| crystal | symmetry | case | theory | result |
|---|---|---|---|---|
| LaOH | F-43m, No. 216 | (110) surface, film 9.9 angstroms in thickness | HSE06 | electron affinity 0.8 eV |
| WTiMo₂Te₈ | P1, No. 1 | neutral tellurium vacancy (V_Te) (site 2 of 8), 24-atom supercell | r2SCAN+rVV10 | average displacement of first-nearest-neighbor atoms away from the defect site 0.294 Å; largest displacement of a host atom 0.577 Å |